DFT results

According to r2SCAN+rVV10, Bi5Al3Cl12 [R-3c] has an electron occupation of the 6s subshell per bismuth atom of 1.9, a Bi 6s-band center vs. VBM (occupied states) of -9.45 eV, an electron occupation of the 6p subshell per bismuth atom of 2.6, a Bi 6p-band center vs. VBM (occupied states) of -1.35 eV, an electron occupation of the 3p subshell per aluminum atom of 1.5 and an electron occupation of the 3p subshell per chlorine atom of 5.5.